hydroxylated cubic bixbyite Y₂O₃(111) (3.1 bridging OH/nm²), O atom (in C5H7O2; bonded to C, and to Y of the surface; accepting an H bond from O) of reacted acetylacetone (enol) (split into C5H7O2 (on Y) and H (on O)), θ = 0.52 nm⁻² by PBEsol ΔSCF on r2SCAN+rVV10 geometries (remark: its lab check passed, but had no case like this; other products may be lower) => O 1s BE (vs. E_vac of the adsorbate-free surface, one-point calibration to experiment) 535.80 eV, EB(O 1s) − EB(substrate O 1s) 2.66 eV